{"formula": "near-interface H interstitial in HfSiO₄/Si(001)", "case": "0.2 Å into the amorphous HfSiO4 from interface 2, the lower (001) face of Si against HfSiO4, bonded to 1 O at charge +1, bonded to 1 Si at charge -1", "xc": "HISS", "remark": "one site in one model; its depth differs with its charge; the same calculation in HSE06 missed its lab check", "Et − Ev (+1/0), Si [eV]": 0.72}
{"formula": "Si DB (three Si back bonds) with the DB atom replaced by B near the HfO₂/Si(001) interface", "case": "0.7 Å into the Si from interface 2, the lower (001) face of Si against HfO2", "xc": "HSE06", "remark": "one site in one model; one charge is only metastable; this method missed its lab check", "Et − Ev (-1/-2), Si [eV]": 1.35}
{"formula": "near-interface O interstitial in Si₂N₂O/Si(001)", "case": "4.4 Å into the amorphous Si2N2O from interface 1, bonded to 2 Si at charge 0, bonded to 3 Si at charge -2", "xc": "r²SCAN", "remark": "one site in one model; one charge is only metastable; includes a wider rearrangement of the stack; the same calculation in HSE06 missed its lab check", "Et − Ev (0/-1), Si [eV]": 2.26}
{"formula": "N on Si's site near the interface of Si4O5N2 on Si(001)", "case": "2.1 Å into the Si from interface 1", "xc": "HISS", "remark": "one site in one model; includes a wider rearrangement of the stack; the same calculation in HSE06 missed its lab check", "Et − Ev (+1/0), Si [eV]": 1.15}
{"formula": "oxygen vacancy near the interface of silicon (001) with SiO₂", "case": "5.3 Å into the amorphous SiO2 from interface 1", "xc": "HISS", "remark": "one site in one model; one charge is only metastable; the same calculation in HSE06 missed its lab check", "Et − Ev (+2/0), Si [eV]": -1.48, "Et − Ev (+1/0), Si [eV]": -3.15}
{"formula": "H_i near the interfaces of the ZrO₂/SiO₂/Si(001) stack", "case": "1.0 Å into the amorphous ZrO2 from interface 3, the second interface of SiO2 with ZrO2, bonded to 1 O at charge +1, bonded to 2 Zr at charge -1", "xc": "HSE06", "remark": "one site in one model; one charge is only metastable; the H stays a proton, with its electrons on the stack's own atoms; not converged with the cell's size; its depth differs with its charge; this method missed its lab check", "Et − Ev (0/-1), Si [eV]": -0.90, "trap depth below the Si conduction band, 0/-1 transition [eV]": 2.03, "defect level (0/-1) above EV of a-ZrO₂ [eV]": 2.38, "(0/-1) charge transition level below the CBM of amorphous ZrO₂ [eV]": 2.68, "defect level (0/-1) above EV of a-SiO₂ [eV]": 2.95, "(0/-1) charge transition level below the CBM of amorphous SiO₂ [eV]": 4.52}
{"formula": "near-interface V_O in a Hf₀.₅Zr₀.₅O₂/SiO₂/Si(001) heterostructure", "case": "0.1 Å into the amorphous Hf0.5Zr0.5O2 from interface 2, the first interface of SiO2 with Hf0.5Zr0.5O2", "xc": "r²SCAN", "remark": "one site in one model; a metastable level in HSE06; the glass itself may hold the carrier; the defect moves or rebonds away from this site; includes a wider rearrangement of the stack; the same calculation in HSE06 missed its lab check", "Et − Ev (+1/0), Si [eV]": 0.63}